## ordered In0.75Al0.25As (space group P-43m), Fe substitutional on Al, ordered phase of the alloy, optimal growth conditions for incorporation, chemical potentials of -0.02 eV (Fe) and -0.97 eV (Al) relative to their elemental references
r2SCAN+rVV10 with HSE06 band edges results
remark: not checked against measurements
formation energy with Fermi level at valence band top (charge 0): 0.96 eV
formation energy with Fermi level at valence band top (charge -1): 1.80 eV
formation energy with Fermi level at valence band top (charge -2): 3.52 eV
formation energy with Fermi level in mid gap: 0.96 eV

## monoclinic hafnia, Ni substitutional on Hf, charge +1, spin 1/2, about C1 symmetry, nucleus: O with 3 Hf at 2.04 to 2.17 Å, 2.79 Å from the atom with the most spin
HSE06 hybrid DFT results
remark: a lower, rearranged state exists; the ground state is unsure
isotropic ¹⁷O hyperfine coupling a: -6.83 MHz
axial ¹⁷O hyperfine coupling b (A∥ = a + 2b): -5.83 MHz
quadrupole coupling eQVzz/h of ¹⁷O: 1.23 MHz
field-gradient asymmetry η: 0.66
net spin on the atom (in its Voronoi cell): 0.031 electrons
net s spin on the atom (in its PAW sphere): 0.001 electrons

## Mo(110) slab with a p(2×1) array of O adatoms in threefold-coordinated hollows (½ monolayer), surface Mo atom (bonded to 10 Mo, and to O of the adsorbate; 1.2 Å below the adsorbate-free surface's top heavy atom) beside reacted HCOOH (split into CHO2 (on Mo) and H (on O)), adsorbed at a surface density of 0.89 × 10¹⁴ per cm²
RPBE ΔSCF on r2SCAN+rVV10 geometries results
remark: other products may be lower
core-level Mo 3d5/2 binding energy (from the Fermi level, calibrated to one measured line): 227.70 eV
core-level Mo 3d5/2 binding-energy shift (relative to the substrate's own line): -0.20 eV

## bare TiN(100), reaction Ru(chd)(CO)3 → C9H7O3Ru* + H* (by C-H scission, with the H going to the surface's N; Ru(chd)(CO)3 = tricarbonyl(1,3-cyclohexadiene)ruthenium), 1.16 nm² cell
rev-vdW-DF2//r2SCAN+rVV10 results
remark: r2SCAN+rVV10 missed its lab check on barriers
activation barrier (from the adsorbed state): 1.26 eV
transition-state energy (relative to the separated reactants): 0.16 eV

## an isolated pair of neutral S and Cu atoms, lowest electronic state found, classical scattering by the repulsive part of the potential, by centre-of-mass energy
scalar-relativistic MP2 results
remark: not checked against measurements; less sure, as one determinant describes the pair poorly
momentum-transfer cross section (at 3000 eV): 0.443 Å²

## amorphous InGaZnO4, O atom (bonded to 1 In and 2 Ga; 3.62 Å from the defect) at interstitial H (charge -1; as a hydroxyl; nearest metals Zn at 2.3 Å, Zn at 2.5 Å, Ga at 2.6 Å, Zn at 2.6 Å and Ga at 2.7 Å)
LAK on r2SCAN geometries results
remark: such values missed their lab check; a learned potential made the glass; metals trap two of the electrons, and in HSE06 such forms are almost never as stable as charge +1
quadrupole coupling C_Q of ¹⁷O: 5.57 MHz

## amorphous TiO2 with 4.1 OH per nm², reaction O-H* + HfI4 → O-HfI3* + HI, 1.46 nm² cell, gas at 10 Pa
transition-state theory on HSE06-D3(BJ)//r2SCAN+rVV10 results
remark: not checked against measurements; one patch of a glass that a learned potential made
Arrhenius activation energy of desorption of the gaseous product (250 °C): 0.55 eV
log10 of the rate constant of desorption of the gaseous product in s⁻¹ (250 °C): 9.9

## bcc tantalum metal, H interstitial, in the most stable geometry along its diffusion pathway
r2SCAN meta-GGA results
remark: the same calculation in PBEsol missed its lab check
lowest principal value of the elastic dipole (positive if it expands the crystal): 3.3 eV
middle principal value of the elastic dipole (positive if it expands the crystal): 3.3 eV
highest principal value of the elastic dipole (positive if it expands the crystal): 3.8 eV

## gas-phase electron–RuH(CO)3 collision process yielding the Ru(CO)3⁺ fragment ion, a neutral H atom and 2 free electrons
ωB97M-V//ωB97X-D3(BJ) results
remark: not checked against measurements
thermochemical threshold energy at 0 K: 9.94 eV

## amorphous Ga-Zn oxide (Ga:Zn = 1:1), Ga atom (neighbours O at 1.78, 1.83 and 1.87 Å; nearest metal Ga at 2.83 Å; 2.29 Å from the defect) at an O vacancy holding one H (charge 0; as H on metal; the missing O was bonded to 2 Ga and 1 Zn; nearest metals Zn at 1.9 Å, Ga at 1.9 Å, Ga at 2.3 Å, Zn at 3.3 Å and Ga at 3.3 Å)
LAK on r2SCAN geometries results
remark: a learned potential made the glass; this form is never the stable one in HSE06
net s spin on the atom (in its PAW sphere): 0.027 electrons
net p spin on the atom (in its PAW sphere): 0.062 electrons
net d spin on the atom (in its PAW sphere): 0.016 electrons

## butanal adsorbed on Ru(0001), with a quarter layer of O in hcp hollows (2×2), adsorbed as the whole molecule, 0.99 per square nanometre
r2SCAN+rVV10 results
net Bader charge on the adsorbate: -0.48 e
work function change on adsorption: -0.65 eV

## amorphous ZrO2 on amorphous Al2O3, O atom (bonded to 3 Zr at 2.08 to 2.31 Å; 5.2 Å from the defect's centre; 4.5 Å into the amorphous ZrO2 from the interface) at an O vacancy (charge +1; spin moment 1 μB; 1.7 Å into the amorphous ZrO2 from the interface) in a stack
r2SCAN ΔSCF on HSE06 geometries results
remark: atoms' shifts narrowly missed their lab check; one small model of the interface; the mean of any spin-split line; includes a wider rearrangement of the stack; the carrier is trapped on other atoms nearby
core-level O 1s binding-energy shift (relative to the mean line inside the amorphous ZrO2 without the defect): 0.26 eV